Calculated properties

LiTi2O4 [Imm2], H substituting for O (site 3 of 4), 1 in 20 by r²SCAN -> unit-cell parameter a 3.824 angstrom, b-axis length 4.046 angstrom, lattice parameter c 8.974 angstrom, ⟨d⟩ from the doped site to its 5 NNs 2.078 angstrom, atomic volume change ΔΩ/Ω0 0.193 %
HgZnSeTe [R3m] by r²SCAN -> unit-cell parameter a 4.350 angstrom, lattice parameter c 21.21 angstrom, volumetric mass density 6.772 g/cm³, mean nearest-neighbor separation 2.556 angstrom, minimum distance between any two atoms 2.440 angstrom
Cd₃SSeTe [P3m1] by GGA-PBE -> unit-cell parameter a 4.417 angstrom, lattice parameter c 10.85 angstrom, volumetric mass density 5.216 g/cm³, mean nearest-neighbor separation 2.659 angstrom, minimum distance between any two atoms 2.560 angstrom
2H-GeSi by GGA-PBEsol -> unit-cell parameter a 3.899 angstrom, lattice parameter c 6.441 angstrom, volumetric mass density 3.944 g/cm³, mean nearest-neighbor separation 2.393 angstrom, mean bond length at the Ge site for 4-fold coordination 2.397 angstrom